DFT results

V_N near the Si$_{3}$N$_{4}$/Al$_{0.25}$Ga$_{0.75}$N interface on the polar faces of Al$_{0.25}$Ga$_{0.75}$N, 0.8 Å into the Al$_{0.25}$Ga$_{0.75}$N from interface 2 (N-face (000$\bar{1}$) Al$_{0.25}$Ga$_{0.75}$N against Si$_{3}$N$_{4}$), site bonded to 3 Ga + 1 Si / r2SCAN meta-GGA (remark: one site in one model; one charge is only metastable; the same calculation in HSE06 missed its lab check) / +2/+1 trap level above the Al$_{0.25}$Ga$_{0.75}$N valence band edge -0.14 eV / -1/-2 trap level above the Al$_{0.25}$Ga$_{0.75}$N valence band edge 3.58 eV
oxygen vacancy (V_O) in the vicinity of the Al$_{2}$O$_{3}$/Al$_{0.25}$Ga$_{0.75}$N(0001) interface, amorphous Al$_{2}$O$_{3}$ on Al$_{0.25}$Ga$_{0.75}$N(000$\bar{1}$) (N face), interface no. 2, 1.7 Å from the interface into the Al$_{2}$O$_{3}$, site with 3 Al nearest neighbours / r2SCAN meta-GGA (remark: one site in one model; a metastable level in HSE06; the defect moves or rebonds away from this site; the same calculation in HSE06 missed its lab check) / +1/0 trap level above the Al$_{0.25}$Ga$_{0.75}$N valence band edge 1.52 eV
Ga dangling bond (backed by three N) with added F near the interface of SiO2 on the polar faces of Al0.25Ga0.75N, 0.5 Å from interface 1 on the Al$_{0.25}$Ga$_{0.75}$N side, metal-face Al$_{0.25}$Ga$_{0.75}$N(0001) in contact with SiO$_{2}$ / TASK (remark: one site in one model; a lower structure may be missing; the passivant doesn't stay bonded at the defect; the defect moves or rebonds away from this site; the same calculation in HSE06 missed its lab check) / 0/-1 trap level above the Al$_{0.25}$Ga$_{0.75}$N valence band edge 3.06 eV
near-interface V_N in a pseudomorphic Al$_{0.25}$Ga$_{0.75}$N/GaN(0001) heterostructure, d = 6.2 Å from interface 2 into GaN, (000$\bar{1}$) N-face of GaN abutting Al$_{0.25}$Ga$_{0.75}$N, NN: 4 Ga / HSE06 hybrid DFT (remark: one site in one model; this method missed its lab check) / +1/0 trap level above the Al$_{0.25}$Ga$_{0.75}$N valence band edge 3.26 eV / E$_{c}$ − E(+1/0), Al$_{0.25}$Ga$_{0.75}$N 0.46 eV / 0/-1 trap level above the GaN valence band edge 3.17 eV / E$_{c}$ − E(0/-1), GaN 0.04 eV / 0/-1 trap level above the Al$_{0.25}$Ga$_{0.75}$N valence band edge 3.33 eV / E$_{c}$ − E(0/-1), Al$_{0.25}$Ga$_{0.75}$N 0.39 eV